Calculated properties

Compound; Case; Functional; Remark; Result
Al0.75Sc0.25N (wurtzite), La content 8.33% of cation sites; stress-free, one quasi-random Al32Sc12La4N48 cell, single domain; r²SCAN+rVV10; this method missed its lab check; "d33 15.8 pm/V; d31 -6.1 pm/V; d15 -5.3 pm/V; d33,f (clamped film, along c) 9.66 pm/V"
polar orthorhombic (Pca21) Hf0.5Zr0.5O2 with La on 18.8% of the cation sites and compensating vacancies on 4.69% of the O sites; stress-free, one quasi-random Hf13Zr13La6O61 cell, single domain, axis 1 the long one and 3 along the polarization as counted from fluorite; PBEsol; "not checked against measurements; functionals disagree widely"; "d33 -0.6 pm/V; d33,f (clamped film, along c) -1.21 pm/V"
Y-doped ferroelectric HfO2 (Pca21, 6.25% cation substitution, 1.56% of O sites vacant for charge compensation) with dopants filling adjacent (001) cation planes one after another; stress-free, Hf30Y2O63 cell, single domain, axis 1 the long one and 3 along the polarization as counted from fluorite; HSE06; not checked against measurements; "d33 -1.5 pm/V; d31 -3.2 pm/V; d32 -1.8 pm/V; d15 -2.8 pm/V; d24 5.8 pm/V; d33,f (clamped film, along c) -2.99 pm/V"
polar orthorhombic (Pca21) HfO2 with Ba on 3.12% of the cation sites and Nb on 6.25% of the cation sites; stress-free, one quasi-random Hf29Nb2BaO64 cell, single domain, axis 1 the long one and 3 along the polarization as counted from fluorite; r2SCAN; not checked against measurements; "d33 -1.7 pm/V; d31 -5.8 pm/V; d32 -1.6 pm/V; d15 -3.3 pm/V; d24 8.7 pm/V; d33,f (clamped film, along c) -3.78 pm/V"
charge-compensated Al/Si co-doped polar orthorhombic ZrO2 (Pca2_1) with Al on 6.25% and Si on 3.12% of cation sites and vacancies on 1.56% of O sites; stress-free, one quasi-random Zr29Al2SiO63 cell, single domain, axis 1 the long one and 3 along the polarization as counted from fluorite; r²SCAN+rVV10; "not checked against measurements; the polar phase is strongly distorted"; "d33 -2.0 pm/V; d31 -0.2 pm/V; d32 -4.2 pm/V; d15 -4.7 pm/V; d24 14.2 pm/V; d33,f (clamped film, along c) -3.66 pm/V"
Mg and Si co-doped wurtzite AlN (16.7% and 16.7% of cation sites, respectively); stress-free, one quasi-random Al32Mg8Si8N48 cell, single domain; HSE06; the same calculation in r2SCAN+rVV10 missed its lab check; "d33 5.6 pm/V; d31 -2.3 pm/V; d15 -2.8 pm/V; d33,f (clamped film, along c) 4.19 pm/V"
wurtzite GaN with B on 4.17% of the cation sites; stress-free, one quasi-random Ga46B2N48 cell, single domain; PBEsol; the same calculation in r2SCAN+rVV10 missed its lab check; "d33 2.5 pm/V; d31 -1.3 pm/V; d15 -2.9 pm/V; d33,f (clamped film, along c) 1.81 pm/V"
Zn and Ti co-doped wurtzite AlN (16.7% and 16.7% of cation sites, respectively); stress-free, one quasi-random Al32Zn8Ti8N48 cell, single domain; r²SCAN+rVV10; this method missed its lab check; "d33 8.0 pm/V; d31 -3.1 pm/V; d15 -2.4 pm/V; d33,f (clamped film, along c) 5.42 pm/V"
ferroelectric orthorhombic phase of ZrO2 with 12.5% Ge on cation sites, the dopants in a cluster of adjacent sites; stress-free, Zr28Ge4O64 cell, single domain, axis 1 the long one and 3 along the polarization as counted from fluorite; r²SCAN+rVV10; "not checked against measurements; uncertain, as one strain is very soft"; "d33 -3.5 pm/V; d31 -3.8 pm/V; d32 -2.3 pm/V; d15 -7.3 pm/V; d24 8.5 pm/V"
wurtzite Al0.67Sc0.33N with Y on 2.08% of the cation sites; stress-free, one quasi-random Al31Sc16YN48 cell, single domain; r2SCAN; the same calculation in r2SCAN+rVV10 missed its lab check; "d33 21.9 pm/V; d31 -8.0 pm/V; d15 -2.4 pm/V; d33,f (clamped film, along c) 11.82 pm/V"
Zn and Sn co-doped wurtzite AlN (8.33% and 8.33% of cation sites, respectively); stress-free, one quasi-random Al40Zn4Sn4N48 cell, single domain; LDA; the same calculation in r2SCAN+rVV10 missed its lab check; "d33 6.7 pm/V; d31 -2.9 pm/V; d15 -4.0 pm/V; d33,f (clamped film, along c) 4.87 pm/V"
wurtzite AlN with Hf on 4.17% of the cation sites and C on 4.17% of the anion sites; stress-free, one quasi-random Al46Hf2C2N46 cell, single domain; LDA; the same calculation in r2SCAN+rVV10 missed its lab check; "d33 8.4 pm/V; d31 -3.2 pm/V; d15 -2.8 pm/V; d33,f (clamped film, along c) 6.22 pm/V"
polar orthorhombic (Pca21) HfO2 with Sc on 3.12% of the cation sites and H on 1.56% of the anion sites; stress-free, one quasi-random Hf31ScO63H cell, single domain, axis 1 the long one and 3 along the polarization as counted from fluorite; HSE06; not checked against measurements; "d33 -1.5 pm/V; d31 -3.7 pm/V; d32 -1.6 pm/V; d15 -3.3 pm/V; d24 5.2 pm/V; d33,f (clamped film, along c) -2.95 pm/V"
AlN (wurtzite), In content 25% of all cation sites, In in alternate (0001) layers only; stress-free, Al36In12N48 cell, single domain; r²SCAN+rVV10; this method missed its lab check; "d33 4.6 pm/V; d31 -2.2 pm/V; d15 -4.3 pm/V; d33,f (clamped film, along c) 3.30 pm/V"
wurtzite AlN:Be (18.8% of cation sites) with compensating N vacancies (6.25% of N sites); stress-free, one quasi-random Al39Be9N45 cell, single domain; r²SCAN+rVV10; this method missed its lab check; "d33 5.7 pm/V; d31 -2.3 pm/V; d15 -2.3 pm/V; d33,f (clamped film, along c) 4.27 pm/V"
Zn and Si co-doped wurtzite GaN (4.17% and 4.17% of cation sites, respectively); stress-free, one quasi-random Ga44Zn2Si2N48 cell, single domain; r2SCAN; the same calculation in r2SCAN+rVV10 missed its lab check; "d33 2.4 pm/V; d31 -1.3 pm/V; d15 -2.9 pm/V; d33,f (clamped film, along c) 1.81 pm/V"